Q: What does DFT-PBEsol give for SnSiGe2 [I-42d] (-3% biaxial strain in the (001) plane)?
A: The volume is 23.6 Å³/atom.

Q: What does DFT-PBE give for Sr2Co2O5 [P4/mmm] (spins alternating (100) planes)?
A: The density is 5.416 g/cm³ and the mean distance to the nearest neighbour is 2.016 Å.

Task: estimate the vdW-DF-cx result for Lu2CH2 [I-4m2].
Answer: calculated band gap 0.53 eV

Q: What does DFT-PBEsol give for BaTiTe3 [P63/mmc] (-2% biaxial strain in the (0001) plane)?
A: The density of states within about 0.2 eV of the Fermi level is 0.457 states/eV per atom.

Q: What does DFT (LDA) give for MoFe2Al [I4/mmm] (+2.25% biaxial strain in the (001) plane)?
A: The density of states within about 0.4 eV of the Fermi level is 0.777 states/eV per atom and the largest spin moment on one atom is 0.902 μB.

Task: estimate the DFT-PBEsol result for Y2SSe2 [P-6m2] (+1% biaxial strain in the (0001) plane) (remark: without LO-TO splitting).
Answer: top optical phonon 361 cm-1

Task: estimate the MACE-MPA-0+D3(BJ) (machine-learned potential) result for SiCO4 [Cmmm] (at 4 GPa) (remark: doubtful: it relaxed to a cell whose proportions differ from the given one's by over 8%).
Answer: volume 8.0 Å³/atom

Task: estimate the vdW-DF2 result for YTiO3 [Pm-3m].
Answer: density of states within about 0.2 eV of the Fermi level 0.409 states/eV per atom